Computed values

bare W(110) slab, reaction Mo(CO)6 → Mo(CO)5* + CO* at a full inhibitor layer of 1,2,4-triazole (bound by triazole → C2H3N3*; 2.7 per nm²), less one molecule per cell,, in-plane cell area 1.48 nm² by optB88-vdW//r2SCAN+rVV10 (remark: not checked against measurements) → adsorbed-product state energy with respect to the isolated reactants -3.71 eV
Si0.5Ge0.5(100)-(2×1), with one H on each dimer atom, reaction Si-H* + SiMe3(NMe2) → Si-NMe2* + SiHMe3 (SiMe3(NMe2) = (dimethylamino)trimethylsilane), 1.22 nm² cell by ωB97M-V//r2SCAN+rVV10 (remark: not checked against measurements; one random arrangement of the alloy) → adsorbed-product state energy with respect to the isolated reactants -0.45 eV, reaction energy between isolated reactants and isolated products -0.11 eV, product desorption energy 0.34 eV
Al(CH3)3Cl* fragmentation step giving Al(CH3)2Cl* + CH3* on a θ-CuAl2(001) slab terminated by Al by r2SCAN+rVV10//rev-vdW-DF2 (remark: this method puts whole depositions too far uphill) → reaction energy with each species adsorbed separately -0.56 eV
loss of one Cl atom from adsorbed CH3Cl to the surface, forming CH3* and Cl*, on Si-terminated TiSi2 (C54) (111) by RPBE//rev-vdW-DF2 (remark: not checked against measurements) → reaction energy with each species adsorbed separately -1.20 eV
geminal-silanol-terminated α-quartz SiO2(0001) (9.7 OH nm⁻²), etch step (*O)2SiF2 + Cl2(g) → (*O)SiClF2 + *OCl (Cl2 breaking the Si-O back bond), A_cell = 1.44 nm² by RPBE//r2SCAN+rVV10 (remark: not checked against measurements; a ligand bridges two atoms, which the equation doesn't show) → product energy minus the sum of the isolated reactant energies 2.81 eV
hydroxylated monoclinic ZrO2(-111), with 4.5 bridging OH per nm², reaction O-H* + Mo(NMe2)4 → O-Mo(NMe2)3* + HNMe2 (Mo(NMe2)4 = tetrakis(dimethylamido)molybdenum), 1.33 nm² cell by HSE06-D3(BJ)//r2SCAN+rVV10 (remark: not checked against measurements; its electronic state is in doubt; the gaseous product is hardly bound there) → adsorbed-product state energy with respect to the isolated reactants -1.14 eV
CH3CHCH2(ads) → CH3CHCH(ads) + H(ads) on tetragonal MoSi2(110) (Mo/Si termination) by r2SCAN+rVV10//rev-vdW-DF2 (remark: not checked against measurements) → reaction energy with each species adsorbed separately 0.37 eV
elementary step SiCl2F2* + * → SiClF2* + Cl* on NbSi2(10-12) with Si termination by optB88-vdW//rev-vdW-DF2 (remark: not checked against measurements) → reaction energy with each species adsorbed separately -0.94 eV
surface reaction Ti(NH2)Br4_ads → TiBr4_ads + NH2_ads at the N/Ti-terminated (100) surface of TiN by RPBE//rev-vdW-DF2 (remark: this method puts whole depositions too far uphill) → reaction energy with each species adsorbed separately -0.02 eV
N2H4* → NH2NH* + H* on Ru(0001) precovered with 11.8 O/nm², slab cell with a surface area of 1.02 nm² by optB88-vdW//rev-vdW-DF2 (remark: not checked against measurements) → reaction energy with each species adsorbed separately 0.23 eV
surface step CH2C(O)CC(CH)O* + O* → CH2C(O)CC(C)O* + OH* on the (110) face of molybdenum by optB88-vdW//rev-vdW-DF2 (remark: not checked against measurements) → reaction energy with each species adsorbed separately 0.76 eV
conversion of adsorbed cyclopentadiene to surface-bound cyclopentadienyl and atomic hydrogen on the Ni/Si-terminated (111) face of NiSi by optB88-vdW//rev-vdW-DF2 (remark: not checked against measurements) → reaction energy with each species adsorbed separately -0.37 eV